DFT results

rev-vdW-DF2 predicts that OSiO adsorbed on Ir(111) has a shortest O–Ir bond length between adsorbate and surface of 2.12 Å, a shortest Si–Ir bond length between adsorbate and surface of 2.33 Å and a d(O–Si) in the adsorbate of 1.62 Å.